Simulation summary

Calculations on Cd replacing Ga (Cd_Ga) (next to 2 Ga and 1 Zn) in intermetallic Y3Zn2Ga4 (C2/m) (site fraction 1/12) with SevenNet-0 (machine-learned potential) yield a ΔE_sub of 0.55 eV.
Calculations on In substituting for Tl in Tl2Hg3Se4 (C2/c) (1 in 8) with MACE-MPA-0 (machine-learned potential) yield a ΔE_sub of 0.21 eV.
With HSE, we obtain for Al substituting for Sn in AuSn2 (C2/c) (1 in 16) a ΔE_sub of 0.01 eV.
With PET-MAD-S 1.6 (machine-learned potential), we obtain for In substituting for Ge in SnGeSi6 (Amm2) (1 in 4) a ΔE_sub of 0.63 eV.
Calculations on K replacing W (K_W) (5-fold site) in triclinic W2La2O9 (site fraction 1/4) with BLYP (remark: doubtful: it includes the strain energy of another functional's geometry) yield a ΔE_sub of 11.56 eV.
Calculations on Nb replacing Hg (Nb_Hg) in cinnabar-type mercury selenide (site fraction 1/12) with MS1 (remark: doubtful: it includes the strain energy of another functional's geometry) yield a ΔE_sub of 1.00 eV.
Calculations on Al substituting for Si in Ge5Si (P31m) (1 in 6) with r²SCAN (remark: doubtful) yield a ΔE_sub of 0.06 eV.
With rVV10, we obtain for Ru replacing Ta (Ru_Ta) in 1T-tantalum disulfide (P-3m1) (site fraction 1/9) a ΔE_sub of 1.40 eV.